Simulation summary

gamma-trititanium pentoxide, substitutional platinum impurity at the titanium site (site 2 of 2), 1-in-12 replacement by mTASK → density of states within about 0.4 eV of the Fermi level 0.427 states/eV per atom
ordered In0.75Ga0.25Bi (space group P-43m), substitutional silicon impurity at the gallium site, 1-in-4 replacement by PET-MAD-S 1.6 (machine-learned potential) → substitution energy 1.15 eV
Ta3V(110) surface (space group Fm-3m), thickness t = 4.5 Å by DFT-PBEsol → work function 4.64 eV
Pd6Ge2S (space group P-62m), (10-10) surface, 6.0 Å film by HSE12s → calculated band gap 0.00 eV